Calculated properties

Fe-doped tetragonal (P42/nmc) Hf₀.₅Zr₀.₅O₂ with Fe on 6.25% of cation sites and compensating vacancies on 1.56% of O sites, 0 GPa, Hf₁₅Zr₁₅Fe₂O₆₃ quasirandom supercell, single configuration | r2SCAN+rVV10 | effective coordination number of Fe 4.3 | mean bond length of Fe 1.947 Å | effective coordination number of Hf 6.5 | mean bond length of Hf 2.128 Å | effective coordination number of Zr 6.7 | mean bond length of Zr 2.149 Å